crystal & symmetry & system & method & remark & result \\
\hline
Ag$_{5}$Zr & P4/mmm, tetragonal & - & HISS & - & D(E) averaged from about 0.2 eV below to about 0.2 eV above E$_{F}$ 0.453 states/eV per atom \\
Ta2Nb2CN & P-3m1 & - & LDA & - & D(E) averaged from about 0.2 eV below to about 0.2 eV above E$_{F}$ 0.388 states/eV per atom \\
CaYPdAg & F-43m & - & PBEsol & - & D(E) averaged from about 0.2 eV below to about 0.2 eV above E$_{F}$ 0.619 states/eV per atom; average v$_{F}$ 6.382 10⁵ m/s; Hill-averaged shear modulus G$_{H}$ 27.72 GPa; VRH Young's modulus 73.51 GPa; C$_{11}$ 102.6 GPa; C$_{12}$ 54.18 GPa \\
Ta2WTi & Fm-3m & on the lattice of Ta2WCu & HSE06 & - & D(E) averaged from about 0.2 eV below to about 0.2 eV above E$_{F}$ 1.117 states/eV per atom; average v$_{F}$ 5.663 10⁵ m/s \\
gamma-AlTi & P4/mmm, tetragonal & [001], [110] shear strain component = +2.4% & r²SCAN & - & D(E) averaged from about 0.2 eV below to about 0.2 eV above E$_{F}$ 0.807 states/eV per atom; average v$_{F}$ 4.042 10⁵ m/s; E$_{strained}$ − E$_{unstrained}$ 3.613 meV/atom; shear component of the stress tensor 2.996 GPa \\
Sc2HfAlN & P4/mmm & - & v2-sregTM & - & D(E) averaged from about 0.2 eV below to about 0.2 eV above E$_{F}$ 0.504 states/eV per atom \\
Ga$_{2}$Au$_{2}$Ba & I4/mmm, tetragonal & - & PBEsol & - & D(E) averaged from about 0.2 eV below to about 0.2 eV above E$_{F}$ 0.570 states/eV per atom; Hill-averaged shear modulus G$_{H}$ 19.37 GPa; VRH Young's modulus 53.28 GPa; C$_{11}$ 113.6 GPa; C$_{12}$ 39.58 GPa; C$_{13}$ 61.88 GPa \\
SnPd$_{5}$ & C2/m, monoclinic & +3% biaxial strain parallel to (010), zero out-of-plane strain & r²SCAN & - & D(E) averaged from about 0.2 eV below to about 0.2 eV above E$_{F}$ 0.672 states/eV per atom; E$_{strained}$ − E$_{unstrained}$ 29.35 meV/atom; average in-plane stress (tensile positive) 9.133 GPa \\
AgHfZr & P4/nmm, tetragonal & - & r²SCAN & - & D(E) averaged from about 0.2 eV below to about 0.2 eV above E$_{F}$ 0.978 states/eV per atom; Drude ħω_p (rms average over x, y and z) 3.996 eV; Drude plasma frequency for light polarized in the basal plane 4.110 eV; ω$_{p}$ ∥ c 3.758 eV; orientationally averaged ρλ figure of merit 12.38 10⁻¹⁶ Ω m²; in-plane ρλ product 10.68 10⁻¹⁶ Ω m² \\
In$_{4}$AuPd$_{2}$ & C2/m, monoclinic & - & r²SCAN & - & D(E) averaged from about 0.2 eV below to about 0.2 eV above E$_{F}$ 0.390 states/eV per atom \\
Ba2MgCd3Ge4 & C222 & - & PBEsol+D3(BJ) & doubtful & D(E) averaged from about 0.2 eV below to about 0.2 eV above E$_{F}$ 0.360 states/eV per atom \\
MoWAl & Fmm2 & on the lattice of TiWAl & vdW-DF & - & D(E) averaged from about 0.2 eV below to about 0.2 eV above E$_{F}$ 0.753 states/eV per atom \\
VWP2 & Imm2 & - & TM & - & D(E) averaged from about 0.2 eV below to about 0.2 eV above E$_{F}$ 0.493 states/eV per atom; average v$_{F}$ 4.011 10⁵ m/s \\
AlMgZr$_{2}$ & Cmmm, orthorhombic & - & HSE06 & - & D(E) averaged from about 0.2 eV below to about 0.2 eV above E$_{F}$ 0.552 states/eV per atom \\
Si$_{5}$C & Imm2, orthorhombic & pressure: 1.5 GPa & LDA & - & D(E) averaged from about 0.2 eV below to about 0.2 eV above E$_{F}$ 0.084 states/eV per atom \\
ThSi2-type YSi$_{2}$ & - & uniaxially strained by +1.5% along [100] & r2SCAN+D3(BJ)-ATM+SOC & - & D(E) averaged from about 0.2 eV below to about 0.2 eV above E$_{F}$ 0.418 states/eV per atom; E$_{strained}$ − E$_{unstrained}$ 1.105 meV/atom; uniaxial stress σ (positive in tension) 1.061 GPa \\
Zr$_{2}$Ta$_{3}$CN$_{4}$ & P3m1, trigonal & in the Ta$_{3}$Nb$_{2}$CN$_{4}$ lattice & LDA & - & D(E) averaged from about 0.2 eV below to about 0.2 eV above E$_{F}$ 0.461 states/eV per atom \\
SnAuMg & F-43m, cubic & in the MgCuSn lattice & LDA (VWN) & - & D(E) averaged from about 0.2 eV below to about 0.2 eV above E$_{F}$ 0.317 states/eV per atom; average v$_{F}$ 10.68 10⁵ m/s \\
SnSTe & P6$_{3}$mc, hexagonal & +2% axial strain along [1-100] at fixed cross-section & PBEsol+D3(BJ) & - & D(E) averaged from about 0.2 eV below to about 0.2 eV above E$_{F}$ 0.278 states/eV per atom \\
Al2B3N4Sb & Imm2 & - & TASK & - & D(E) averaged from about 0.2 eV below to about 0.2 eV above E$_{F}$ 0.089 states/eV per atom \\
Cd$_{4}$S$_{3}$Se & I4/mmm, tetragonal & +2% axial strain along [100] at fixed cross-section & LDA & - & D(E) averaged from about 0.2 eV below to about 0.2 eV above E$_{F}$ 0.235 states/eV per atom \\
B2 InPd & - & uniaxially strained by +2.25% along [111] & LDA+SOC & - & D(E) averaged from about 0.2 eV below to about 0.2 eV above E$_{F}$ 0.347 states/eV per atom; average v$_{F}$ 10.03 10⁵ m/s; E$_{strained}$ − E$_{unstrained}$ 3.712 meV/atom; uniaxial stress σ (positive in tension) 3.185 GPa \\
CuAg$_{2}$W & I4/mmm, tetragonal & - & r2SCAN+SOC & - & D(E) averaged from about 0.2 eV below to about 0.2 eV above E$_{F}$ 0.799 states/eV per atom; average v$_{F}$ 2.631 10⁵ m/s \\
LaYPdGa & Amm2 & - & optB88-vdW & - & D(E) averaged from about 0.2 eV below to about 0.2 eV above E$_{F}$ 0.865 states/eV per atom; average v$_{F}$ 2.756 10⁵ m/s \\
AuAg4 & I4/m & at 10 GPa & r2SCAN+SOC & - & D(E) averaged from about 0.2 eV below to about 0.2 eV above E$_{F}$ 0.241 states/eV per atom \\
Nb$_{4}$GeSiN$_{2}$ & P-6m2, hexagonal & - & SCAN & - & D(E) averaged from about 0.2 eV below to about 0.2 eV above E$_{F}$ 0.454 states/eV per atom \\
PdGeTe & Pmn2$_{1}$, orthorhombic & - & r²SCAN & - & D(E) averaged from about 0.2 eV below to about 0.2 eV above E$_{F}$ 0.333 states/eV per atom; Drude ħω_p (rms average over x, y and z) 3.147 eV; orientationally averaged ρλ figure of merit 27.81 10⁻¹⁶ Ω m² \\
TlLa$_{3}$C & Pm-3m, cubic & - & WC & - & D(E) averaged from about 0.2 eV below to about 0.2 eV above E$_{F}$ 0.716 states/eV per atom \\
InWHf$_{2}$ & P4/mmm, tetragonal & - & HISS & - & D(E) averaged from about 0.2 eV below to about 0.2 eV above E$_{F}$ 0.349 states/eV per atom; average v$_{F}$ 6.010 10⁵ m/s; Hill-averaged shear modulus G$_{H}$ 69.06 GPa; VRH Young's modulus 178.8 GPa; C$_{11}$ 241.7 GPa; C$_{12}$ 111.1 GPa \\
Ta2TiW3 & Cmmm & - & HSE06 & - & D(E) averaged from about 0.2 eV below to about 0.2 eV above E$_{F}$ 0.826 states/eV per atom \\
Zn$_{3}$Au$_{2}$La & P6/mmm, hexagonal & in the LaRh$_{2}$Zn$_{3}$ lattice & SOGGA & - & D(E) averaged from about 0.2 eV below to about 0.2 eV above E$_{F}$ 0.514 states/eV per atom \\
BaZnInGa2 & Imm2 & - & r²SCAN & - & D(E) averaged from about 0.2 eV below to about 0.2 eV above E$_{F}$ 0.347 states/eV per atom; Drude ħω_p (rms average over x, y and z) 5.157 eV; orientationally averaged ρλ figure of merit 15.97 10⁻¹⁶ Ω m² \\